First-principles data

[DFT-r2SCAN] In₄Sr₃Ge₂ (space group C2/m, monoclinic): volume = 29 Å³/atom
[HSE03+SOC] Ti₂HfC₂N (11-20) surface (space group P3m1, trigonal), 9.3 Å slab (remark: doubtful: it includes the strain energy of another functional's geometry): surface energy = 3.6 J/m2
[DFT-r2SCAN] Sn₂RuLa₅ (010) surface (space group Pbam, orthorhombic), 18.7 Å slab: surface energy = 0.9 J/m2
[DFT-HSE06] Sn₈GeSi₇ (space group P-4, tetragonal), gallium substitutional on tin (site 2 of 4), 1 out of 16 (remark: doubtful: it includes the strain energy of another functional's geometry): substitution energy = 0.2 eV
[HISS+SOC] Hg₂CdSeTe₂ (100) surface (space group Cmc2₁, orthorhombic), 20.2 Å slab (remark: doubtful: it includes the strain energy of another functional's geometry): surface energy = 0.1 J/m2
[DFT-PBEsol] Li2CuAs (space group P-3m1): density of states within about 0.4 eV of the Fermi level = 0.079 states/eV per atom
[DFT (LDA)] AlMn₈Ti₃ (space group P3m1, trigonal): density of states within about 0.4 eV of the Fermi level = 1.152 states/eV per atom
[DFT (LDA)] kesterite SnZnCu₂Se₄ (space group I-4, tetragonal), iodine substitutional on selenium, 1 out of 20: computed gap between filled and empty levels = 0.000 eV
[ωB97X] MoCa₂O₅ (space group I4mm, tetragonal): computed band gap = 9.7 eV
[DFT-r2SCAN] SnAu₉ (010) surface (space group C2/m, monoclinic), 4.2 Å slab: mean distance to the nearest neighbour = 2.809 Å, distance between the film's outermost nuclei = 2.248 Å, shortest distance between two atoms = 2.790 Å
[r²SCAN+rVV10] Al₂GaInP₄ (100) surface (space group I-42m, tetragonal), 5.6 Å slab: electron affinity = 4.2 eV
[mBEEF] Cu₂SiTe₃ (010) surface (space group Cc, monoclinic), 12.5 Å slab: ionization potential = 5.2 eV
[DFT-HSE06] MoNaF₆ (001) surface (space group Fm-3m, cubic), 4.2 Å slab: computed band gap = 2.4 eV
[HISS] Mo₂W₅Ta (space group Pbam, orthorhombic), neutral tantalum vacancy defect, periodic cell with 32 atoms: density of states within about 0.4 eV of the Fermi level = 0.405 states/eV per atom
[DFT-r2SCAN] Ni₃Ti₅ (space group Im-3m, cubic): lattice constant a = 6.074 Å, density = 6.158 g/cm³, mean distance to the nearest neighbour = 2.630 Å, mean distance from Ni to its 8 nearest neighbours = 2.630 Å
[mBEEF] Sn₃U (space group P4/mmm, tetragonal), neutral uranium vacancy defect, periodic cell with 32 atoms (remark: doubtful): net spin moment of the cell = 3.047 μB
[HSE12s] RbLiTeCl6 (space group P312), (11-20) surface, 9.9 Å film: ionization potential = 7.4 eV
[MACE-MPA-0 (machine-learned potential)] ZrHf₄N₄ (space group I4/m, tetragonal), neutral hafnium antisite on the zirconium site, 36-atom supercell, elemental reference states: formation energy = 0.0 eV
[DFT-HSE06] NiPt₃Fe₂ (110) surface (space group P4/mmm, tetragonal), 5.7 Å slab: computed band gap = 0.0 eV
[DFT-PBEsol] MgNiIn (space group Pnma), (100) surface, 12.8 Å film: work function = 4.1 eV
[r²SCAN+rVV10] Chevrel-phase Mo₆YSe₈, neutral molybdenum vacancy defect, 30-atom supercell, elemental reference states: formation energy = 2.3 eV
[DFT-r2SCAN] SnCu₂Cl₆, nanosheet: ionization potential = 6.0 eV
[DFT-PBEsol] PdSr₂ (space group Pnma, orthorhombic): volume = 31 Å³/atom
[DFT-r2SCAN] triclinic CuWO4 (space group P-1), Nb substituting for W, 1 in 4 (remark: not the ground state; doubtful: two programs disagree under PBEsol): substitution energy = -0.2 eV
[DFT-r2SCAN] FeNi6 (space group R-3), (11-20) surface, 9.8 Å film: magnetic moment = 1.1 μB/atom
[TASK] Ba₃SiO₅ (space group I4/mcm, tetragonal), rhenium substitutional on silicon, 1 out of 4: net spin moment of the cell = 1.003 μB, largest spin moment on one atom = 0.772 μB
[DFT-r2SCAN] PtGdP (11-20) surface (space group P-6m2, hexagonal), 6.2 Å slab: density of states within about 0.2 eV of the Fermi level = 0.337 states/eV per atom, spin polarisation near the Fermi level = 13.88 %, largest spin moment on one atom = 6.815 μB
[PET-OMat-S (machine-learned potential)] rocksalt SnAs (110) surface (space group Fm-3m, cubic), 8.1 Å slab: surface energy = 0.4 J/m2
[DFT-r2SCAN] Sn₂PdAg₃Cu₂ (space group Pm, monoclinic): density of states within about 0.4 eV of the Fermi level = 0.310 states/eV per atom, energy of mixing from Cu3Ag3Sn2 and Ag3Pd3Sn2 in the Pmm2 structure = -11.40 meV/atom
[N12-SX] MoWSSe₃, nanosheet: computed widest gap near the Fermi level = 2.272 eV, computed gap between filled and empty levels = 2.272 eV
[r²SCAN+rVV10] SnTiZrS₆, nanosheet: electron affinity = 6.0 eV
[r²SCAN-L] Al₃Mo₄ (space group I4/mmm, tetragonal), neutral molybdenum vacancy defect (next to 5 Al and 9 Mo), Al-rich environment, 35 atoms per supercell (remark: doubtful: it includes the strain energy of another functional's geometry): formation energy = 1.6 eV